DFT results

| formula | space group | functional | enthalpy of formation [eV per atom] |
|---|---|---|---|
| K₂Pt₃O₄ | R3̄m, rhombohedral | r²SCAN | -0.80 |
| PdSe₂ | Pnnm, orthorhombic | r²SCAN | -0.27 |